Simulation summary

Compound  Space group  System  Theory  Result
SnPbGe$_{2}$  Pmn2$_{1}$, No. 31  -3% biaxial strain in the (001) plane, other dimensions held  LAK  density of states within about 0.2 eV of the Fermi level 0.036 states/eV per atom
Ru4Pb3Si  R3  on the lattice of Ru4Ge3Si  PBE  density of states within about 0.2 eV of the Fermi level 0.620 states/eV per atom
CoNiGeSi  P4mm, No. 99  +3% biaxial strain in the (100) plane, other dimensions held  LDA  density of states within about 0.2 eV of the Fermi level 0.522 states/eV per atom; mean Fermi velocity 3.282 10⁵ m/s; energy relative to the unstrained cell 26.41 meV/atom; mean in-plane stress, positive in tension 11.12 GPa
Fe$_{2}$PtNi  Cmmm, No. 65  -  WC  density of states within about 0.2 eV of the Fermi level 0.615 states/eV per atom; mean Fermi velocity 4.415 10⁵ m/s; spin polarisation near the Fermi level -41.10 %; largest spin moment on one atom 2.733 μB
BaSrRu2O6  Amm2  +0.5% uniaxial strain along [100]  PBE  density of states within about 0.2 eV of the Fermi level 0.617 states/eV per atom; spin polarisation near the Fermi level -8.05 %; largest spin moment on one atom 0.245 μB; energy relative to the unstrained cell 0.259 meV/atom; uniaxial stress, positive in tension 1.224 GPa
AuInSn  F$\bar{4}$3m, No. 216  on the lattice of PtInSn  WC  density of states within about 0.2 eV of the Fermi level 0.294 states/eV per atom; mean Fermi velocity 11.27 10⁵ m/s
ZrReS3Te  P3m1  -  PBE  density of states within about 0.2 eV of the Fermi level 0.879 states/eV per atom
D023 HfAl$_{3}$  -  +2% biaxial strain in the (110) plane  LDA (VWN)  density of states within about 0.2 eV of the Fermi level 0.281 states/eV per atom